DFT results

## cubic gallium arsenide, W_Ga defect, charge 0, spin 1/2, about D2d symmetry, nucleus: Ga with 4 As at 2.45 to 2.47 Å, 4.02 Å from the atom with the most spin, mean of 4 alike
PBEsol on HSE06 geometries results
remark: the ground state is unsure; the isotropic part lacks core polarization
A_iso(⁶⁹Ga): 157 MHz
⁶⁹Ga anisotropic hyperfine parameter b (A∥ = a + 2b): 6.40 MHz

## zinc-blende GaP (space group F-43m), Te on P's site next to a vacancy of Ga, charge -1, spin 1/2, about Cs symmetry, nucleus: Ga with 4 P at 2.33 to 2.39 Å, 5.88 Å from the atom with the most spin, mean of 2 alike
PBEsol on HSE06 geometries results
remark: the isotropic part lacks core polarization
A_iso(⁶⁹Ga): 18.5 MHz
⁶⁹Ga anisotropic hyperfine parameter b (A∥ = a + 2b): 4.23 MHz

## β-gallium oxide, C_i defect, charge +1, spin 1/2, about C1 symmetry, nucleus: Ga with 3 O at 1.82 to 1.86 Å and 1 C at 1.89 Å, 1.89 Å from the atom with the most spin
HSE06 results
remark: this charge is never the stable one; the isotropic part lacks core polarization
A_iso(⁶⁹Ga): -104 MHz
⁶⁹Ga anisotropic hyperfine parameter b (A∥ = a + 2b): 12.2 MHz

## wurtzite gallium nitride (space group P63mc), Pd_Ga defect, charge +1, spin 1, about C3v symmetry, nucleus: Ga with 4 N at 1.93 to 2.00 Å, 3.23 Å from the atom with the most spin, mean of 3 alike
r²SCAN on HSE06 geometries results
remark: the isotropic part lacks core polarization; in a test radical the isotropic part was over 25% off the all-electron value
A_iso(⁶⁹Ga): 8.44 MHz
⁶⁹Ga anisotropic hyperfine parameter b (A∥ = a + 2b): 1.41 MHz

## α-Al2O3 (space group R-3c), Ga on Al's site next to a vacancy of Al, charge -2, spin 1/2, about C1 symmetry, nucleus: Ga with 6 O at 1.81 to 2.19 Å, part of the defect, 4.13 Å from the atom with the most spin
HSE06 results
remark: the isotropic part lacks core polarization
A_iso(⁶⁹Ga): -2.32 MHz
⁶⁹Ga anisotropic hyperfine parameter b (A∥ = a + 2b): 0.30 MHz

## monoclinic zirconia, N_O-Ga_Zr pair, charge +3, spin 1/2, on the O site with 3 Zr at a mean 2.09 Å, about C1 symmetry, nucleus: Ga with 4 O at 1.86 to 1.97 Å and 1 N at 1.94 Å, part of the defect, 1.94 Å from the atom with the most spin
r²SCAN on HSE06 geometries results
remark: the isotropic part lacks core polarization; in a test radical the isotropic part was over 25% off the all-electron value
A_iso(⁶⁹Ga): 97.6 MHz
⁶⁹Ga anisotropic hyperfine parameter b (A∥ = a + 2b): 11.1 MHz

## 4H-SiC (space group P63mc), Cl on C's site next to Ga on Si's site, 4H polytype, charge +1, spin 1/2, on the hexagonal site of C and the hexagonal site of Si, about Cs symmetry, nucleus: Ga with 3 C at 1.93 Å and 1 Cl at 2.36 Å, part of the defect, 3.9 Å from the atom with the most spin
DD-PBE0 on HSE06 geometries results
remark: rough, as it's sensitive to the k-mesh; the isotropic part lacks core polarization
A_iso(⁶⁹Ga): 5.70 MHz
⁶⁹Ga anisotropic hyperfine parameter b (A∥ = a + 2b): 0.13 MHz

## ordered Hf0.5Zr0.5O2 (space group Pc), V_O-Ga_Hf pair, polar orthorhombic phase, Hf and Zr in alternate (001) planes, charge -2, spin 1/2, on the O site with 2 Hf and 1 Zr at a mean 2.11 Å, about C1 symmetry, nucleus: Ga with 2 O at 1.97 to 2.04 Å, part of the defect, 3.05 Å from the atom with the most spin
PBEsol on HSE06 geometries results
remark: the isotropic part lacks core polarization
A_iso(⁶⁹Ga): 542 MHz
⁶⁹Ga anisotropic hyperfine parameter b (A∥ = a + 2b): 52.6 MHz